Task: estimate the one-shot HSE06 on r²SCAN+rVV10 orbitals and geometries result for a substrate-free Hf$_{0.5}$Zr$_{0.5}$O$_{2}$ film 5 cation layers thick, cut parallel to the (111) plane of the monoclinic P21/c crystal (layered Hf/Zr ordering, 1 adsorbed HCl per face, 49 Å² surface cell) (remark: not checked against measurements; sensitive to the arrangement of H; the k-mesh can miss a band edge).
Answer: surface ionization potential on the side where the vacuum level lies higher 8.47 eV, ionization energy of the surface with the lower vacuum level 8.44 eV, electron affinity referenced to the higher of the slab's two vacuum levels 3.21 eV, electron affinity of the surface with the lower vacuum level 3.19 eV and computed E$_{g}$ (counting any surface states) 5.25 eV

Q: What does HSE06 on r²SCAN+rVV10 geometries give for a free-standing (010) film of 6 cation layers cut from polar orthorhombic (Pca21) HfO2 (polar axis c, with 1 NH3 taken up on each face per 26 Å² cell) (remark: not checked against measurements; sensitive to the arrangement of H; the k-mesh can miss a band edge)?
A: The energy from the valence band maximum to the vacuum level (average of both surfaces) is 6.00 eV, the E$_{ea}$ averaged over the two sides is 0.87 eV and the computed E$_{g}$ (counting any surface states) is 5.13 eV.

Task: estimate the HSE06 on r²SCAN+rVV10 geometries result for a free-standing (010) film of 6 cation layers cut from polar orthorhombic (Pca21) ZrO2 (polar axis c, with 1 HCl taken up on each face per 27 Å² cell) (remark: not checked against measurements; sensitive to the arrangement of H; the k-mesh can miss a band edge).
Answer: energy from the valence band maximum to the vacuum level (average of both surfaces) 8.47 eV, E$_{ea}$ averaged over the two sides 3.57 eV and computed E$_{g}$ (counting any surface states) 4.90 eV